First-principles data

Task: estimate the rev-vdW-DF2 result for the sublimation Zn2(S2CNEt2)2(Et)2(s) → Zn2(S2CNEt2)2(Et)2(g) (molecular crystal, sp. gr. P21/c, Z(primitive) = 2) (remark: this method missed its lab check on differences between like compounds).
Answer: ΔZPE of sublimation -1.7 kJ mol⁻¹